Calculated properties

- the gas-phase dissociative electron attachment e⁻ + TiF3Cl → TiF3 + Cl⁻: CCSD(T)//ωB97X-D3(BJ) (remark: not checked against measurements; some of this molecule's thresholds have a large triples correction) reaction threshold energy from thermochemistry at 0 K 0.55 eV
- the gas-phase dissociative ionization e⁻ + SiH2Br2 → SiH2Br + Br⁺ + 2 e⁻: B2GP-PLYP-D3(BJ)//ωB97X-D3(BJ) (remark: not checked against measurements) reaction threshold energy from thermochemistry at 0 K 15.55 eV